Calculated properties

Calculations on triclinic BaGa2GeTe5 (P-1, #2) with r2SCAN yield an enthalpy of formation of -0.73 eV atom⁻¹. Calculations on the (0001) facet of trigonal LiMgSc5V2N8 (P3m1, #156) with r2SCAN yield a surface energy per unit area of 0.77 J/m2. With r2SCAN, we obtain for InGa3O6 (Cm) a magnetic moment of 0.00 μB per atom. Calculations on Ca2Bi2(AsO4)(PO4)2Cl (P1) with r2SCAN yield an enthalpy of formation of -2.26 eV atom⁻¹.